Within r2SCAN + one-dimensional multiphonon theory with HSE06 coupling, a titanium interstitial defect in monoclinic hafnia (N↑ − N↓ equivalent to 1 μB at q = +3 and 0 μB at q = +2) (remark: the spin is unsure; other routes probably dominate; depends on where the coupling is taken; such values missed their lab check badly, and real capture can be far faster) is found to have a direct multiphonon electron capture cross-section at room temperature, charge state +3 of 1.8e-17 cm².